Nb3SiC in Cmcm, no. 63, compare: mixture | LDA against the same mixture relaxed again | LDA energy relative to the mixture of competing phases -13 meV per atom
langasite-type STGS | HSE06 hybrid DFT | calculated Eg^dir 5.90 eV | calculated SOC-corrected band gap 5.80 eV | theoretical density 5.08 g/cc | formation energy ΔEcp relative to the most competing phases -14 meV per atom [experiment: density 5.12 g/cm³ (langasite type, single crystal, 298 K)]
DyFe2Si2 in I4/mmm, no. 139 | r²SCAN+DMFT at 600 K with a fixed double counting (remark: 4f levels left out) | calculated paramagnetic-state gap in the dynamical mean-field theory calculation of optical properties 0.0 eV | 5000 nm optical reflectivity within DMFT 84 % | DMFT solar absorptance of a flat surface 46.1 %
NdFe4Co in P-6m2, no. 187 | r2SCAN meta-GGA (remark: 4f moments left out) | maximum magnetic moment on an individual atom 2.83 Bohr magnetons | saturation magnetisation μ_0M_s 1.46 T | absolute value of the spin polarization at EF 53 % | magnetic energy difference ΔE = E_other − EFM (lowest-energy other order) 103 meV per magnetic atom